Computed values

Cs3Cu2SnBr9 (P-3m1) by r²SCAN+rVV10 → intraband plasma frequency 1.64 eV, √⟨v_F²⟩ 3.37 ×10⁵ m/s, ρ·λ 70.1 ×10⁻¹⁶ Ω m², minimum plasma frequency 1.34 eV, max. plasma freq. 1.77 eV, ρ0λ along the best axis 63.5 ×10⁻¹⁶ Ω m²
Sr2CoHfO6 (P4/mmm) by r²SCAN+U → intraband plasma frequency 2.09 eV, √⟨v_F²⟩ 5.28 ×10⁵ m/s, ρ·λ 61.3 ×10⁻¹⁶ Ω m², minimum plasma frequency 1.53 eV, max. plasma freq. 2.31 eV, ρ0λ along the best axis 50.8 ×10⁻¹⁶ Ω m²
LaRh3BAs (Cmcm) by r2SCAN → intraband plasma frequency 2.39 eV, √⟨v_F²⟩ 3.11 ×10⁵ m/s, ρ·λ 28.6 ×10⁻¹⁶ Ω m², minimum plasma frequency 2.31 eV, max. plasma freq. 2.44 eV, ρ0λ along the best axis 25.0 ×10⁻¹⁶ Ω m²
NiHg4 (Im-3m) by r2SCAN → intraband plasma frequency 3.85 eV, √⟨v_F²⟩ 7.29 ×10⁵ m/s, ρ·λ 25.0 ×10⁻¹⁶ Ω m²
Ag3Al7 (P-1) by r2SCAN → intraband plasma frequency 8.08 eV, √⟨v_F²⟩ 11.6 ×10⁵ m/s, ρ·λ 9.26 ×10⁻¹⁶ Ω m², minimum plasma frequency 7.13 eV, max. plasma freq. 8.66 eV, ρ0λ along the best axis 8.22 ×10⁻¹⁶ Ω m²
Na2Pd3Si (R-3m) by r2SCAN → intraband plasma frequency 4.69 eV, √⟨v_F²⟩ 6.17 ×10⁵ m/s, ρ·λ 15.2 ×10⁻¹⁶ Ω m², minimum plasma frequency 4.02 eV, max. plasma freq. 5.81 eV, ρ0λ along the best axis 10.6 ×10⁻¹⁶ Ω m²
LaAgGa3 (I-4m2) by r2SCAN → intraband plasma frequency 4.40 eV, √⟨v_F²⟩ 7.43 ×10⁵ m/s, ρ·λ 19.7 ×10⁻¹⁶ Ω m², minimum plasma frequency 3.91 eV, max. plasma freq. 4.62 eV, ρ0λ along the best axis 19.0 ×10⁻¹⁶ Ω m²
Y2Pt (Cmc21) by r2SCAN → intraband plasma frequency 2.55 eV, √⟨v_F²⟩ 2.79 ×10⁵ m/s, ρ·λ 24.4 ×10⁻¹⁶ Ω m², minimum plasma frequency 1.83 eV, max. plasma freq. 3.22 eV, ρ0λ along the best axis 16.7 ×10⁻¹⁶ Ω m²
Sr2PtZn4Ge3 (P-4m2) by r2SCAN → intraband plasma frequency 3.91 eV, √⟨v_F²⟩ 5.49 ×10⁵ m/s, ρ·λ 21.5 ×10⁻¹⁶ Ω m², minimum plasma frequency 2.62 eV, max. plasma freq. 4.42 eV, ρ0λ along the best axis 17.8 ×10⁻¹⁶ Ω m²
Sc6Ru2Bi (Immm) by r2SCAN → intraband plasma frequency 1.62 eV, √⟨v_F²⟩ 1.53 ×10⁵ m/s, ρ·λ 32.4 ×10⁻¹⁶ Ω m², minimum plasma frequency 1.49 eV, max. plasma freq. 1.85 eV, ρ0λ along the best axis 28.6 ×10⁻¹⁶ Ω m²
ScNb2Ge2 (P4/mbm) by r2SCAN → intraband plasma frequency 3.15 eV, √⟨v_F²⟩ 4.22 ×10⁵ m/s, ρ·λ 21.3 ×10⁻¹⁶ Ω m², minimum plasma frequency 1.67 eV, max. plasma freq. 4.92 eV, ρ0λ along the best axis 8.79 ×10⁻¹⁶ Ω m²
TiNiCuIn (F-43m) by r2SCAN → intraband plasma frequency 3.25 eV, √⟨v_F²⟩ 3.57 ×10⁵ m/s, ρ·λ 17.0 ×10⁻¹⁶ Ω m²
YPt2B2 (C2/c) by r2SCAN → intraband plasma frequency 3.31 eV, √⟨v_F²⟩ 3.90 ×10⁵ m/s, ρ·λ 19.5 ×10⁻¹⁶ Ω m², minimum plasma frequency 2.46 eV, max. plasma freq. 4.02 eV, ρ0λ along the best axis 14.9 ×10⁻¹⁶ Ω m²
Ca4Ag3 (R-3m) by r2SCAN → intraband plasma frequency 3.73 eV, √⟨v_F²⟩ 3.88 ×10⁵ m/s, ρ·λ 17.0 ×10⁻¹⁶ Ω m², minimum plasma frequency 3.56 eV, max. plasma freq. 3.82 eV, ρ0λ along the best axis 16.2 ×10⁻¹⁶ Ω m²
YNiAl5 (P4/mmm) by r2SCAN → intraband plasma frequency 5.15 eV, √⟨v_F²⟩ 7.81 ×10⁵ m/s, ρ·λ 15.4 ×10⁻¹⁶ Ω m², minimum plasma frequency 3.46 eV, max. plasma freq. 5.81 eV, ρ0λ along the best axis 12.4 ×10⁻¹⁶ Ω m²
Er5S7 (C2/m) by r2SCAN → intraband plasma frequency 2.25 eV, √⟨v_F²⟩ 6.27 ×10⁵ m/s, ρ·λ 62.4 ×10⁻¹⁶ Ω m², minimum plasma frequency 0.97 eV, max. plasma freq. 3.42 eV, ρ0λ along the best axis 27.9 ×10⁻¹⁶ Ω m²